{"formula": "amorphous SiO₂ with 4.1 OH groups/nm²", "case": "C atom (in a molecule with no bond to the surface; bonded to 3 H and C; one of 2 alike) of intact adsorbed SiMe3(NEt2), at a coverage of 0.69/nm²", "xc": "HSE06 ΔSCF on r2SCAN+rVV10 geometries", "remark": "not checked against measurements; one small patch, and a learned potential made the glass; the surface is metastable, as it has a lower form; at best metastable, as a reacted form is lower", "core-level C 1s binding-energy shift (relative to C bonded to 3 H and C in gaseous SiMe3(NEt2)) [eV]": 0.48}